Calculated properties

- Zn_Al near the a-Al2O3/a-InGa3Zn2O8 interface, site in the amorphous Al2O3 film, 5.2 Å off interface 1, CN = 6 (O): DFT-r2SCAN (remark: one site in one model; shallow levels aren't counted) stable charge with the Fermi level at the VBM of amorphous InGa3Zn2O8 0.00 e, stable charge with the Fermi level at the CBM of amorphous InGa3Zn2O8 -1 e
- N_O near the a-HfO2/a-InGa3Zn2O8 interface, 6.4 Å deep in the a-InGa3Zn2O8 layer measured from interface 1, bonded to 2 Ga and 1 In: DFT-HSE06 (remark: one site in one model; shallow levels aren't counted) stable charge with the Fermi level at the VBM of amorphous InGa3Zn2O8 1 e, stable charge with the Fermi level at the CBM of amorphous InGa3Zn2O8 -1 e